HSE06 on r²SCAN geometries predicts that an O atom (bonded to 1 In and 2 Ga; 3.45 Å from the defect) at an O vacancy holding one H (charge +1; as H on metal; the missing O was bonded to 2 In, 1 Ga and 1 Zn; nearest metals Ga at 1.8 Å, In at 2.2 Å, In at 2.6 Å, Zn at 3.6 Å and Zn at 3.7 Å) in low-density amorphous structure of InGaZnO$_{4}$ at 5.53 grams per cubic centimetre (remark: such values missed their lab check; a learned potential made the glass; includes a lasting rearrangement of the glass) has a quadrupole coupling C_Q of ¹⁷O of 4.83 MHz.